Computed values

Within SevenNet-l3i5 (machine-learned potential), Co7 Ni2 Ru1 in P3m1, No. 156 is found to have an arithmetic mean of the Voigt and Reuss shear moduli of 78.30 GPa, a polycrystalline Young's modulus (Hill) of 207.9 GPa, an elastic tensor component C11 of 318.0 GPa, an elastic tensor component C12 of 191.0 GPa, an elastic tensor component C13 of 104.7 GPa and an elastic tensor component C33 of 372.1 GPa. As1 Au2 K1 O4 in I222, No. 23 was studied in PBEsol, where its arithmetic mean of the Voigt and Reuss shear moduli equals 7.95 GPa, its polycrystalline Young's modulus (Hill) equals 21.93 GPa, its VRH Poisson's ratio equals 0.379, its speed of sound (longitudinal, polycrystalline) equals 2.422 km/s and its polycrystalline shear wave velocity equals 1.068 km/s. As1 Cl2 P1 Te2 in Cm, No. 8 was studied in PET-MAD-S 1.6+D3(BJ) (machine-learned potential), where its arithmetic mean of the Voigt and Reuss shear moduli equals 14.44 GPa, its polycrystalline Young's modulus (Hill) equals 34.32 GPa and its VRH Poisson's ratio equals 0.188. Within MACE-MPA-0 (machine-learned potential), Cu1 Pd1 Sr1 Zn1 in R3m, No. 160 is found to have an arithmetic mean of the Voigt and Reuss shear moduli of 22.90 GPa, a polycrystalline Young's modulus (Hill) of 58.22 GPa, an elastic tensor component C11 of 100.7 GPa, an elastic tensor component C12 of 37.97 GPa, an elastic tensor component C13 of 14.75 GPa and an elastic tensor component C33 of 63.08 GPa. Within r2SCAN+D3(BJ), As1 Bi1 Cl2 Te2 in Cm, No. 8 is found to have an arithmetic mean of the Voigt and Reuss shear moduli of 13.83 GPa, a polycrystalline Young's modulus (Hill) of 34.64 GPa and a VRH Poisson's ratio of 0.252. As1 Cl1 Te1 in P3m1, No. 156 was studied in MACE-MPA-0+D3(BJ) (machine-learned potential), where its arithmetic mean of the Voigt and Reuss shear moduli equals 11.88 GPa, its polycrystalline Young's modulus (Hill) equals 30.51 GPa, its elastic tensor component C11 equals 59.91 GPa, its elastic tensor component C12 equals 22.86 GPa, its elastic tensor component C13 equals 9.02 GPa and its elastic tensor component C33 equals 29.07 GPa. C1 Cl6 Se1 Sr6 in P4/mmm, No. 123 was studied in WC, where its arithmetic mean of the Voigt and Reuss shear moduli equals 20.62 GPa, its polycrystalline Young's modulus (Hill) equals 52.27 GPa, its elastic tensor component C11 equals 93.46 GPa, its elastic tensor component C12 equals 10.65 GPa, its elastic tensor component C13 equals 11.67 GPa and its elastic tensor component C33 equals 82.99 GPa. Within PET-OMAD-S (machine-learned potential), Al3 As7 Ga3 In1 in R3m, No. 160 is found to have an arithmetic mean of the Voigt and Reuss shear moduli of 33.83 GPa, a polycrystalline Young's modulus (Hill) of 86.11 GPa, an elastic tensor component C11 of 114.5 GPa, an elastic tensor component C12 of 40.74 GPa, an elastic tensor component C13 of 32.84 GPa and an elastic tensor component C33 of 126.0 GPa. Within MACE-MPA-0 (machine-learned potential), Cu1 Dy1 Ge2 Ni1 in I-4m2, No. 119 is found to have an arithmetic mean of the Voigt and Reuss shear moduli of 48.98 GPa, a polycrystalline Young's modulus (Hill) of 128.3 GPa, an elastic tensor component C11 of 176.3 GPa, an elastic tensor component C12 of 62.07 GPa, an elastic tensor component C13 of 91.73 GPa and an elastic tensor component C33 of 169.3 GPa. Within SevenNet-0 (machine-learned potential), BaCu2AlS4 in I-42m is found to have an arithmetic mean of the Voigt and Reuss shear moduli of 17.24 GPa, a polycrystalline Young's modulus (Hill) of 46.61 GPa, an elastic tensor component C11 of 83.99 GPa, an elastic tensor component C12 of 59.78 GPa, an elastic tensor component C13 of 39.04 GPa and an elastic tensor component C33 of 54.37 GPa. Within SevenNet-l3i5 (machine-learned potential), BaAl2GeO6 in R-3 is found to have an arithmetic mean of the Voigt and Reuss shear moduli of 50.77 GPa, a polycrystalline Young's modulus (Hill) of 131.4 GPa, an elastic tensor component C11 of 269.6 GPa, an elastic tensor component C12 of 82.12 GPa, an elastic tensor component C13 of 27.42 GPa and an elastic tensor component C33 of 178.6 GPa. Within PET-OMat-S (machine-learned potential), Ni1 Si3 V1 in Cmmm, No. 65 (remark: doubtful: it relaxed to a cell whose proportions differ from the given one's by over 8%) is found to have an arithmetic mean of the Voigt and Reuss shear moduli of 57.02 GPa, a polycrystalline Young's modulus (Hill) of 148.8 GPa, a VRH Poisson's ratio of 0.305, a speed of sound (longitudinal, polycrystalline) of 6.629 km/s, a polycrystalline shear wave velocity of 3.513 km/s and a Θ_D (elastic) of 485.8 K. Within rVV10, C6 Fe1 Ge2 P6 in P-31m, No. 162 is found to have an arithmetic mean of the Voigt and Reuss shear moduli of 11.47 GPa, a polycrystalline Young's modulus (Hill) of 30.38 GPa, a VRH Poisson's ratio of 0.325, a speed of sound (longitudinal, polycrystalline) of 4.175 km/s and a polycrystalline shear wave velocity of 2.127 km/s. Ni2 Pd1 Rh1 Si2 in P4mm, No. 99 was studied in PET-OMat-S (machine-learned potential), where its arithmetic mean of the Voigt and Reuss shear moduli equals 80.19 GPa, its polycrystalline Young's modulus (Hill) equals 211.8 GPa, its elastic tensor component C11 equals 245.0 GPa, its elastic tensor component C12 equals 167.5 GPa, its elastic tensor component C13 equals 152.0 GPa and its elastic tensor component C33 equals 357.3 GPa. Cl1 Er1 O4 Sb2 in P4/mmm, No. 123 was studied in MACE-MPA-0 (machine-learned potential), where its arithmetic mean of the Voigt and Reuss shear moduli equals 44.88 GPa, its polycrystalline Young's modulus (Hill) equals 115.3 GPa, its elastic tensor component C11 equals 195.3 GPa, its elastic tensor component C12 equals 103.4 GPa, its elastic tensor component C13 equals 43.30 GPa and its elastic tensor component C33 equals 102.3 GPa. Within MACE-MPA-0 (machine-learned potential), Ga1 Ni2 Rh1 Sc4 in R-3m, No. 166 is found to have an arithmetic mean of the Voigt and Reuss shear moduli of 46.14 GPa, a polycrystalline Young's modulus (Hill) of 120.2 GPa, an elastic tensor component C11 of 163.9 GPa, an elastic tensor component C12 of 74.82 GPa, an elastic tensor component C13 of 66.88 GPa and an elastic tensor component C33 of 169.9 GPa. Co2 Fe4 Pd3 in C2/m, No. 12 was studied in PET-OMat-S (machine-learned potential), where its arithmetic mean of the Voigt and Reuss shear moduli equals 40.28 GPa, its polycrystalline Young's modulus (Hill) equals 110.2 GPa, its VRH Poisson's ratio equals 0.367, its speed of sound (longitudinal, polycrystalline) equals 4.537 km/s, its polycrystalline shear wave velocity equals 2.076 km/s and its Θ_D (elastic) equals 296.0 K. Within EAM (force field), Al1 Au7 in I4/mmm, No. 139 is found to have an arithmetic mean of the Voigt and Reuss shear moduli of 26.37 GPa, a polycrystalline Young's modulus (Hill) of 74.70 GPa, an elastic tensor component C11 of 168.6 GPa, an elastic tensor component C12 of 138.7 GPa, an elastic tensor component C13 of 139.5 GPa and an elastic tensor component C33 of 168.9 GPa. Measurements on C1 Ti1 (cubic, Fm-3m) find a shear modulus of 182 GPa (293 K, polycrystal average from single-crystal data). Measurements on C1 Ti1 (fcc, Fm-3m) find a Young's modulus of 470 GPa. Within MACE-MPA-0 (machine-learned potential), C1 Ti1 in P-6m2, No. 187 (remark: doubtful: the cell is unstable against strain in DFT) is found to have an arithmetic mean of the Voigt and Reuss shear moduli of 36.60 GPa, a polycrystalline Young's modulus (Hill) of 104.6 GPa, an elastic tensor component C11 of 372.6 GPa, an elastic tensor component C12 of 204.0 GPa, an elastic tensor component C13 of 165.0 GPa and an elastic tensor component C33 of 398.2 GPa. Mo1 Nb3 Ru2 in P4/mmm, No. 123 was studied in BEEF-vdW, where its arithmetic mean of the Voigt and Reuss shear moduli equals 74.66 GPa, its polycrystalline Young's modulus (Hill) equals 201.5 GPa, its elastic tensor component C11 equals 311.9 GPa, its elastic tensor component C12 equals 193.9 GPa, its elastic tensor component C13 equals 161.0 GPa and its elastic tensor component C33 equals 350.0 GPa. Within SevenNet-l3i5 (machine-learned potential), Li1 Na1 O6 Sn1 Te1 in R3, No. 146 is found to have an arithmetic mean of the Voigt and Reuss shear moduli of 24.08 GPa, a polycrystalline Young's modulus (Hill) of 61.16 GPa, an elastic tensor component C11 of 187.8 GPa, an elastic tensor component C12 of 86.40 GPa, an elastic tensor component C13 of 12.61 GPa and an elastic tensor component C33 of 20.34 GPa. Within HSE12, Ag1 Ca1 Pb2 in P4/nmm, No. 129 is found to have an arithmetic mean of the Voigt and Reuss shear moduli of 10.67 GPa, a polycrystalline Young's modulus (Hill) of 29.54 GPa, an elastic tensor component C11 of 54.44 GPa, an elastic tensor component C12 of 38.19 GPa, an elastic tensor component C13 of 35.47 GPa and an elastic tensor component C33 of 55.37 GPa. Within SevenNet-0 (machine-learned potential), F2 La2 O1 Se1 in R-3m, No. 166 is found to have an arithmetic mean of the Voigt and Reuss shear moduli of 34.65 GPa, a polycrystalline Young's modulus (Hill) of 90.84 GPa, an elastic tensor component C11 of 143.2 GPa, an elastic tensor component C12 of 76.09 GPa, an elastic tensor component C13 of 45.27 GPa and an elastic tensor component C33 of 114.3 GPa. Within PET-OMat-S (machine-learned potential), B4 Co2 Nb1 in Immm, No. 71 (on the lattice of CrCo2B4) is found to have an arithmetic mean of the Voigt and Reuss shear moduli of 231.2 GPa, a polycrystalline Young's modulus (Hill) of 592.2 GPa, a VRH Poisson's ratio of 0.281, a speed of sound (longitudinal, polycrystalline) of 9.826 km/s, a polycrystalline shear wave velocity of 5.424 km/s and a Θ_D (elastic) of 912.5 K. Within MACE-MPA-0 (machine-learned potential), Al4PBiSb2 in I-42m is found to have an arithmetic mean of the Voigt and Reuss shear moduli of 23.71 GPa, a polycrystalline Young's modulus (Hill) of 62.44 GPa, an elastic tensor component C11 of 78.55 GPa, an elastic tensor component C12 of 44.14 GPa, an elastic tensor component C13 of 47.23 GPa and an elastic tensor component C33 of 77.02 GPa. Be1 Hg2 Mg1 Te4 in P3m1, No. 156 was studied in PET-MAD-S 1.6 (machine-learned potential), where its arithmetic mean of the Voigt and Reuss shear moduli equals 14.79 GPa, its polycrystalline Young's modulus (Hill) equals 39.58 GPa, its elastic tensor component C11 equals 57.90 GPa, its elastic tensor component C12 equals 32.07 GPa, its elastic tensor component C13 equals 25.99 GPa and its elastic tensor component C33 equals 85.17 GPa. Co3 Ni2 Pd3 Pt2 in P4mm, No. 99 was studied in MACE-MPA-0 (machine-learned potential), where its arithmetic mean of the Voigt and Reuss shear moduli equals 85.49 GPa, its polycrystalline Young's modulus (Hill) equals 223.7 GPa, its elastic tensor component C11 equals 327.3 GPa, its elastic tensor component C12 equals 95.32 GPa, its elastic tensor component C13 equals 161.5 GPa and its elastic tensor component C33 equals 257.8 GPa. Within rigid-ion Morse (force field), Al2 Mg1 O6 Zr1 in P-3m1, No. 164 is found to have an arithmetic mean of the Voigt and Reuss shear moduli of 66.58 GPa, a polycrystalline Young's modulus (Hill) of 179.0 GPa, an elastic tensor component C11 of 291.4 GPa, an elastic tensor component C12 of 129.3 GPa, an elastic tensor component C13 of 173.5 GPa and an elastic tensor component C33 of 204.5 GPa. Within SevenNet-0 (machine-learned potential), Ag4 Ca1 Mg2 in I4/mmm, No. 139 is found to have an arithmetic mean of the Voigt and Reuss shear moduli of 17.22 GPa, a polycrystalline Young's modulus (Hill) of 46.86 GPa, an elastic tensor component C11 of 84.61 GPa, an elastic tensor component C12 of 51.83 GPa, an elastic tensor component C13 of 32.05 GPa and an elastic tensor component C33 of 102.2 GPa. Within rVV10, At1 C1 N1 in R3m, No. 160 is found to have an arithmetic mean of the Voigt and Reuss shear moduli of 11.18 GPa, a polycrystalline Young's modulus (Hill) of 28.18 GPa, an elastic tensor component C11 of 15.11 GPa, an elastic tensor component C12 of 5.66 GPa and an elastic tensor component C13 of 2.03 GPa. Within MACE-MPA-0 (machine-learned potential), Ba1 Co3 O6 Sr2 in C2, No. 5 is found to have an arithmetic mean of the Voigt and Reuss shear moduli of 25.47 GPa, a polycrystalline Young's modulus (Hill) of 68.89 GPa, a VRH Poisson's ratio of 0.352, a speed of sound (longitudinal, polycrystalline) of 4.715 km/s, a polycrystalline shear wave velocity of 2.252 km/s and a Θ_D (elastic) of 298.4 K. Within rev-vdW-DF2, hexagonal GeSe is found to have an arithmetic mean of the Voigt and Reuss shear moduli of 20.41 GPa, a polycrystalline Young's modulus (Hill) of 50.16 GPa, an elastic tensor component C11 of 96.99 GPa, an elastic tensor component C12 of 32.05 GPa, an elastic tensor component C13 of 10.91 GPa and an elastic tensor component C33 of 29.76 GPa.